First-principles data

Ni1 Si3 Sr1 (I4mm, No. 107), cell and coordinates from the r²SCAN meta-GGA / HSE06 + Boltzmann transport with a constant mean free path (remark: the same calculation in r2SCAN missed its lab check) / low-field ordinary Hall constant at 295 K for a field applied along the a direction (positive if hole-like) 0.350 ×10⁻¹⁰ m³/C / low-field ordinary Hall coeff. (295 K, B ∥ c, n-type negative) 1.94 ×10⁻¹⁰ m³/C / direction-averaged ordinary low-field Hall coefficient RH at 295 K (negative for electrons) 0.881 ×10⁻¹⁰ m³/C
β-yttrium trialuminide, cell and coordinates from the r²SCAN meta-GGA / r²SCAN + Boltzmann transport with a constant relaxation time (remark: this method missed its lab check on Hall coefficients for a constant mean free path; the mean Hall coefficient's sign depends on the scattering that is assumed) / low-field ordinary Hall constant at 295 K for a field applied along the a direction (positive if hole-like) -0.817 ×10⁻¹⁰ m³/C / low-field ordinary Hall coeff. (295 K, B ∥ c, n-type negative) -7.61 ×10⁻¹⁰ m³/C / direction-averaged ordinary low-field Hall coefficient RH at 295 K (negative for electrons) -3.08 ×10⁻¹⁰ m³/C
Ga2 Mg1 (P6_3/mmc, No. 194), cell and coordinates from the r²SCAN meta-GGA / LAK + Boltzmann transport with a constant mean free path (remark: the same calculation in r2SCAN missed its lab check) / low-field ordinary Hall constant at 295 K for a field applied along the a direction (positive if hole-like) -4.96 ×10⁻¹⁰ m³/C / low-field ordinary Hall coeff. (295 K, B ∥ c, n-type negative) -3.37 ×10⁻¹⁰ m³/C / direction-averaged ordinary low-field Hall coefficient RH at 295 K (negative for electrons) -4.43 ×10⁻¹⁰ m³/C
Heusler Ni2VGa, cell and coordinates from the r²SCAN meta-GGA / LAK + Boltzmann transport with a constant relaxation time (remark: the same calculation in r2SCAN missed its lab check on Hall coefficients for a constant mean free path; the lattice has imaginary phonons at 295 K in one or more functionals) / low-field Hall coefficient R0 at T = 295 K 1.45 ×10⁻¹⁰ m³/C
MgIn (P4/mmm), r2SCAN structure / r²SCAN + Boltzmann transport with a constant relaxation time (remark: this method missed its lab check on Hall coefficients for a constant mean free path; the mean Hall coefficient's sign depends on the scattering that is assumed) / low-field ordinary Hall constant at 295 K for a field applied along the a direction (positive if hole-like) -0.165 ×10⁻¹⁰ m³/C / low-field ordinary Hall coeff. (295 K, B ∥ c, n-type negative) 0.015 ×10⁻¹⁰ m³/C / direction-averaged ordinary low-field Hall coefficient RH at 295 K (negative for electrons) -0.105 ×10⁻¹⁰ m³/C
YZnAl (P63/mmc), r2SCAN structure / LAK + Boltzmann transport with a constant mean free path (remark: the same calculation in r2SCAN missed its lab check) / low-field ordinary Hall constant at 295 K for a field applied along the a direction (positive if hole-like) 2.24 ×10⁻¹⁰ m³/C / low-field ordinary Hall coeff. (295 K, B ∥ c, n-type negative) 0.962 ×10⁻¹⁰ m³/C / direction-averaged ordinary low-field Hall coefficient RH at 295 K (negative for electrons) 1.81 ×10⁻¹⁰ m³/C
KAu5 (P6/mmm), r2SCAN structure / HSE06 + Boltzmann transport with a constant mean free path (remark: the same calculation in r2SCAN missed its lab check) / low-field ordinary Hall constant at 295 K for a field applied along the a direction (positive if hole-like) -2.17 ×10⁻¹⁰ m³/C / low-field ordinary Hall coeff. (295 K, B ∥ c, n-type negative) -4.59 ×10⁻¹⁰ m³/C / direction-averaged ordinary low-field Hall coefficient RH at 295 K (negative for electrons) -2.98 ×10⁻¹⁰ m³/C
wolfram / r²SCAN + Boltzmann transport with electron-phonon scattering (remark: this method missed its lab check on Hall coefficients for a constant mean free path) / low-field Hall coefficient R0 at T = 295 K 1.26 ×10⁻¹⁰ m³/C / phonon-limited μH(295 K) 26 cm² V⁻¹ s⁻¹
LuNiP (P63/mmc), r2SCAN structure / r²SCAN + SOC + Boltzmann transport with a constant mean free path (remark: the same calculation in r2SCAN missed its lab check) / low-field ordinary Hall constant at 295 K for a field applied along the a direction (positive if hole-like) -1.92 ×10⁻¹⁰ m³/C / low-field ordinary Hall coeff. (295 K, B ∥ c, n-type negative) 7.84 ×10⁻¹⁰ m³/C / direction-averaged ordinary low-field Hall coefficient RH at 295 K (negative for electrons) 1.34 ×10⁻¹⁰ m³/C
Ag1 La1 Mg1 (P-62m, No. 189), cell and coordinates from the r²SCAN meta-GGA / PBEsol + Boltzmann transport with a constant relaxation time (remark: the same calculation in r2SCAN missed its lab check on Hall coefficients for a constant mean free path) / low-field ordinary Hall constant at 295 K for a field applied along the a direction (positive if hole-like) 0.222 ×10⁻¹⁰ m³/C / low-field ordinary Hall coeff. (295 K, B ∥ c, n-type negative) 8.94 ×10⁻¹⁰ m³/C / direction-averaged ordinary low-field Hall coefficient RH at 295 K (negative for electrons) 3.13 ×10⁻¹⁰ m³/C
Ba1 In2 (Imma, No. 74), r2SCAN-optimized geometry with lattice parameters a < b < c / r²SCAN + Boltzmann transport with a constant relaxation time (remark: this method missed its lab check on Hall coefficients for a constant mean free path) / low-field ordinary Hall constant at 295 K for a field applied along the a direction (positive if hole-like) 0.707 ×10⁻¹⁰ m³/C / low-field Hall coefficient R0 for H ∥ b at T = 295 K 14.2 ×10⁻¹⁰ m³/C / low-field ordinary Hall coeff. (295 K, B ∥ c, n-type negative) 3.78 ×10⁻¹⁰ m³/C / direction-averaged ordinary low-field Hall coefficient RH at 295 K (negative for electrons) 6.23 ×10⁻¹⁰ m³/C
Cu2Al3 (P-3m1) / r²SCAN + Boltzmann transport with electron-phonon scattering (remark: this method missed its lab check on Hall coefficients for a constant mean free path) / low-field ordinary Hall constant at 295 K for a field applied along the a direction (positive if hole-like) 2.61 ×10⁻¹⁰ m³/C / low-field ordinary Hall coeff. (295 K, B ∥ c, n-type negative) 2.24 ×10⁻¹⁰ m³/C / direction-averaged ordinary low-field Hall coefficient RH at 295 K (negative for electrons) 2.48 ×10⁻¹⁰ m³/C / Hall mobility μH limited by electron-phonon scattering (T = 295 K, from orientationally averaged quantities) 38 cm² V⁻¹ s⁻¹
Ni2 Sc3 Si3 (Cmcm, No. 63), r2SCAN-optimized geometry with lattice parameters a < b < c / HSE06 + Boltzmann transport with a constant mean free path (remark: the same calculation in r2SCAN missed its lab check) / low-field ordinary Hall constant at 295 K for a field applied along the a direction (positive if hole-like) -5.86 ×10⁻¹⁰ m³/C / low-field Hall coefficient R0 for H ∥ b at T = 295 K 7.09 ×10⁻¹⁰ m³/C / low-field ordinary Hall coeff. (295 K, B ∥ c, n-type negative) 8.63 ×10⁻¹⁰ m³/C / direction-averaged ordinary low-field Hall coefficient RH at 295 K (negative for electrons) 3.29 ×10⁻¹⁰ m³/C
TiAs2 (Pnnm), r2SCAN structure, axes c < a < b / r²SCAN + SOC + Boltzmann transport with a constant relaxation time (remark: the same calculation in r2SCAN missed its lab check on Hall coefficients for a constant mean free path; so anisotropic that a polycrystal's value can lie far from the mean) / low-field ordinary Hall constant at 295 K for a field applied along the a direction (positive if hole-like) -21.7 ×10⁻¹⁰ m³/C / low-field Hall coefficient R0 for H ∥ b at T = 295 K -6.25 ×10⁻¹⁰ m³/C / low-field ordinary Hall coeff. (295 K, B ∥ c, n-type negative) -47.0 ×10⁻¹⁰ m³/C / direction-averaged ordinary low-field Hall coefficient RH at 295 K (negative for electrons) -25.0 ×10⁻¹⁰ m³/C
Cu1 Nb4 Si1 (P4/mcc, No. 124), cell and coordinates from the r²SCAN meta-GGA / LAK + Boltzmann transport with a constant mean free path (remark: the same calculation in r2SCAN missed its lab check; the mean Hall coefficient's sign depends on the scattering that is assumed; so anisotropic that a polycrystal's value can lie far from the mean) / low-field ordinary Hall constant at 295 K for a field applied along the a direction (positive if hole-like) -1.82 ×10⁻¹⁰ m³/C / low-field ordinary Hall coeff. (295 K, B ∥ c, n-type negative) 3.58 ×10⁻¹⁰ m³/C / direction-averaged ordinary low-field Hall coefficient RH at 295 K (negative for electrons) -0.022 ×10⁻¹⁰ m³/C
TaGe2 (P6222), r2SCAN structure / r²SCAN + SOC + Boltzmann transport with a constant mean free path (remark: the same calculation in r2SCAN missed its lab check) / low-field ordinary Hall constant at 295 K for a field applied along the a direction (positive if hole-like) 4.38 ×10⁻¹⁰ m³/C / low-field ordinary Hall coeff. (295 K, B ∥ c, n-type negative) 3.72 ×10⁻¹⁰ m³/C / direction-averaged ordinary low-field Hall coefficient RH at 295 K (negative for electrons) 4.16 ×10⁻¹⁰ m³/C
B1 Co1 W1 (Pnma, No. 62), after r2SCAN structural relaxation, unit cell with b < a < c / PBEsol + Boltzmann transport with a constant mean free path (remark: the same calculation in r2SCAN missed its lab check) / low-field ordinary Hall constant at 295 K for a field applied along the a direction (positive if hole-like) 6.30 ×10⁻¹⁰ m³/C / low-field Hall coefficient R0 for H ∥ b at T = 295 K 6.37 ×10⁻¹⁰ m³/C / low-field ordinary Hall coeff. (295 K, B ∥ c, n-type negative) -7.64 ×10⁻¹⁰ m³/C / direction-averaged ordinary low-field Hall coefficient RH at 295 K (negative for electrons) 1.68 ×10⁻¹⁰ m³/C
MgCu2-type Al2La, cell and coordinates from the r²SCAN meta-GGA / LAK + Boltzmann transport with a constant mean free path (remark: the same calculation in r2SCAN missed its lab check) / low-field Hall coefficient R0 at T = 295 K 5.14 ×10⁻¹⁰ m³/C
HfRh3B (Pm-3m), r2SCAN structure / PBEsol + Boltzmann transport with a constant mean free path (remark: the same calculation in r2SCAN missed its lab check; its Fermi surface is small, so slight doping could change this greatly; it has a gap, or nearly one, in some functional, so may be no metal; the mean Hall coefficient's sign depends on the scattering that is assumed) / low-field Hall coefficient R0 at T = 295 K -134 ×10⁻¹⁰ m³/C
CdI2-type rhodium ditelluride, cell and coordinates from the r²SCAN meta-GGA / PBEsol + Boltzmann transport with a constant mean free path (remark: the same calculation in r2SCAN missed its lab check; without dispersion, so weakly bound layers or chains may lie too far apart) / low-field ordinary Hall constant at 295 K for a field applied along the a direction (positive if hole-like) 1.19 ×10⁻¹⁰ m³/C / low-field ordinary Hall coeff. (295 K, B ∥ c, n-type negative) 3.62 ×10⁻¹⁰ m³/C / direction-averaged ordinary low-field Hall coefficient RH at 295 K (negative for electrons) 2.00 ×10⁻¹⁰ m³/C
B1 Ge3 Ta5 (P6_3/mcm, No. 193), cell and coordinates from the r²SCAN meta-GGA / r²SCAN + Boltzmann transport with a constant mean free path (remark: this method missed its lab check; a component's sign depends on the scattering that is assumed; the bands' parts of the mean Hall coefficient nearly cancel, so unequal scattering could change even its sign) / low-field ordinary Hall constant at 295 K for a field applied along the a direction (positive if hole-like) -1.80 ×10⁻¹⁰ m³/C / low-field ordinary Hall coeff. (295 K, B ∥ c, n-type negative) 1.58 ×10⁻¹⁰ m³/C / direction-averaged ordinary low-field Hall coefficient RH at 295 K (negative for electrons) -0.672 ×10⁻¹⁰ m³/C
Al1 Pt3 (I4/mcm, No. 140), cell and coordinates from the r²SCAN meta-GGA / r²SCAN + SOC + Boltzmann transport with a constant mean free path (remark: the same calculation in r2SCAN missed its lab check; the lattice has imaginary phonons at 295 K in one or more functionals; the mean Hall coefficient's sign depends on the scattering that is assumed) / low-field ordinary Hall constant at 295 K for a field applied along the a direction (positive if hole-like) -1.02 ×10⁻¹⁰ m³/C / low-field ordinary Hall coeff. (295 K, B ∥ c, n-type negative) 0.997 ×10⁻¹⁰ m³/C / direction-averaged ordinary low-field Hall coefficient RH at 295 K (negative for electrons) -0.345 ×10⁻¹⁰ m³/C
CsCl-type YMg, cell and coordinates from the r²SCAN meta-GGA / PBEsol + Boltzmann transport with a constant relaxation time (remark: the same calculation in r2SCAN missed its lab check on Hall coefficients for a constant mean free path; the mean Hall coefficient's sign depends on the scattering that is assumed) / low-field Hall coefficient R0 at T = 295 K 0.205 ×10⁻¹⁰ m³/C
ZrOs (Pm-3m), r2SCAN structure / LAK + Boltzmann transport with a constant mean free path (remark: the same calculation in r2SCAN missed its lab check) / low-field Hall coefficient R0 at T = 295 K 4.03 ×10⁻¹⁰ m³/C
Ga1 La1 Ni1 (P2_1/c, No. 14), r2SCAN-optimized geometry with lattice parameters a < b < c / r²SCAN + Boltzmann transport with a constant mean free path (remark: this method missed its lab check; the bands' parts of the mean Hall coefficient nearly cancel, so unequal scattering could change even its sign) / direction-averaged ordinary low-field Hall coefficient RH at 295 K (negative for electrons) 0.609 ×10⁻¹⁰ m³/C
Ag1 In2 Na3 (Fd-3m, No. 227), cell and coordinates from the r²SCAN meta-GGA / HSE06 + Boltzmann transport with a constant mean free path (remark: the same calculation in r2SCAN missed its lab check; may not be converged) / low-field Hall coefficient R0 at T = 295 K 6.77 ×10⁻¹⁰ m³/C
In1 Lu1 Rh1 (Pnma, No. 62), after r2SCAN structural relaxation, unit cell with b < a < c / LAK + Boltzmann transport with a constant relaxation time (remark: the same calculation in r2SCAN missed its lab check on Hall coefficients for a constant mean free path; so anisotropic that a polycrystal's value can lie far from the mean) / low-field ordinary Hall constant at 295 K for a field applied along the a direction (positive if hole-like) 4.07 ×10⁻¹⁰ m³/C / low-field Hall coefficient R0 for H ∥ b at T = 295 K 5.91 ×10⁻¹⁰ m³/C / low-field ordinary Hall coeff. (295 K, B ∥ c, n-type negative) 3.48 ×10⁻¹⁰ m³/C / direction-averaged ordinary low-field Hall coefficient RH at 295 K (negative for electrons) 4.49 ×10⁻¹⁰ m³/C
La5B2N6 (C2/m), r2SCAN structure, axes b < c < a / HSE06 + Boltzmann transport with a constant relaxation time (remark: the same calculation in r2SCAN missed its lab check on Hall coefficients for a constant mean free path; so anisotropic that a polycrystal's value can lie far from the mean) / direction-averaged ordinary low-field Hall coefficient RH at 295 K (negative for electrons) -22.1 ×10⁻¹⁰ m³/C
Mg1 Pd2 (Pnma, No. 62), after r2SCAN structural relaxation, unit cell with b < a < c / r²SCAN + SOC + Boltzmann transport with a constant mean free path (remark: the same calculation in r2SCAN missed its lab check; so anisotropic that a polycrystal's value can lie far from the mean) / low-field ordinary Hall constant at 295 K for a field applied along the a direction (positive if hole-like) -5.87 ×10⁻¹⁰ m³/C / low-field Hall coefficient R0 for H ∥ b at T = 295 K -2.12 ×10⁻¹⁰ m³/C / low-field ordinary Hall coeff. (295 K, B ∥ c, n-type negative) -2.12 ×10⁻¹⁰ m³/C / direction-averaged ordinary low-field Hall coefficient RH at 295 K (negative for electrons) -3.37 ×10⁻¹⁰ m³/C
Ba1 Cd1 (Pm-3m, No. 221) / r²SCAN + Boltzmann transport with electron-phonon scattering (remark: this method missed its lab check on Hall coefficients for a constant mean free path) / low-field Hall coefficient R0 at T = 295 K 0.632 ×10⁻¹⁰ m³/C / phonon-limited μH(295 K) 2.4 cm² V⁻¹ s⁻¹
Ga1 Lu1 Pd1 (Pnma, No. 62), after r2SCAN structural relaxation, unit cell with b < a < c / r²SCAN + Boltzmann transport with a constant relaxation time (remark: this method missed its lab check on Hall coefficients for a constant mean free path; a component's sign depends on the scattering that is assumed; may not be converged; so anisotropic that a polycrystal's value can lie far from the mean) / low-field ordinary Hall constant at 295 K for a field applied along the a direction (positive if hole-like) 2.35 ×10⁻¹⁰ m³/C / low-field Hall coefficient R0 for H ∥ b at T = 295 K 0.157 ×10⁻¹⁰ m³/C / low-field ordinary Hall coeff. (295 K, B ∥ c, n-type negative) -0.126 ×10⁻¹⁰ m³/C / direction-averaged ordinary low-field Hall coefficient RH at 295 K (negative for electrons) 0.795 ×10⁻¹⁰ m³/C
Te4 Zr5 (I4/m, No. 87), cell and coordinates from the r²SCAN meta-GGA / r²SCAN + Boltzmann transport with a constant relaxation time (remark: this method missed its lab check on Hall coefficients for a constant mean free path; a component's sign depends on the scattering that is assumed) / low-field ordinary Hall constant at 295 K for a field applied along the a direction (positive if hole-like) 2.13 ×10⁻¹⁰ m³/C / low-field ordinary Hall coeff. (295 K, B ∥ c, n-type negative) 8.83 ×10⁻¹⁰ m³/C / direction-averaged ordinary low-field Hall coefficient RH at 295 K (negative for electrons) 4.37 ×10⁻¹⁰ m³/C